compound	space group	case	method	remark	result
L11 PtCu	R-3m	In substituting for Pt, 1 in 16	DFT-HSE06	-	substitutional energy -0.19 eV
Sc8C3N	R-3m, no. 166	neutral scandium vacancy (V_Sc) (next to 3 C), 24-atom supercell, referenced to the pure elements	PET-MAD-S 1.6 (machine-learned potential)	-	E_f 3.86 eV
RuSc4Mg3 (110)	P4/mmm, no. 123	6.8 Å slab	PET-OMat-S (machine-learned potential)	-	surface energy 1.11 J m⁻²
CoTi2	-	(001)-oriented slab, approx. thickness: 10 Å, orientation: {100} (parent cubic basis), substitution: Nb for outermost Ti	DFT-HSE06	-	DOS near E_F (about ±0.2 eV) 0.515 states/eV per atom; spin polarisation of the electronic states near the Fermi level -32.44 %; largest single-site spin moment (m_max) 1.795 μB
MoTi (010)	Pmmn, no. 59	4.4 Å slab	PET-OMat-S (machine-learned potential)	-	surface energy 2.13 J m⁻²
pentavanadium octasulfide	C2/m, no. 12	tellurium dopant on a sulfur site (Te_S) (site 2 of 3), 1 of 16 replaced	MACE-MPA-0 (machine-learned potential)	-	substitutional energy 1.32 eV
cupric molybdate-III	P-1, no. 2	hydrogen dopant on an oxygen site (H_O) (next to 1 Cu and 2 Mo), 6.25% H-doped	r2SCAN0	not the ground state; doubtful	calculated maximum gap around the Fermi energy 2.184 eV; calculated E_LUMO − E_HOMO 2.184 eV
Au5In3	Cmcm	neutral In vacancy (9-fold site), 32-atom cell, Au-rich	r2SCAN-L	doubtful: it includes the strain energy of another functional's geometry	E_f 0.56 eV
Cd2Hg3ZnS6	P3m1	neutral Cd-on-Zn antisite, 48-atom cell, from the pure elements	DFT-PBEsol	-	E_f 0.07 eV
Ir5La2B4	Fmmm, no. 69	neutral iridium vacancy (V_Ir) (site 1 of 3), 33-atom supercell, referenced to the pure elements	vdW-DF3-opt2	doubtful: it includes the strain energy of another functional's geometry	E_f 3.59 eV
Cu2Ag7	C2/m, no. 12	neutral silver vacancy (V_Ag) (site 4 of 4), 27-atom supercell, Cu-rich conditions	DFT-r2SCAN	-	E_f 1.02 eV
GaAgMgCa	F-43m, no. 216	-	DFT (LDA)	-	DOS near E_F (about ±0.4 eV) 0.452 states/eV per atom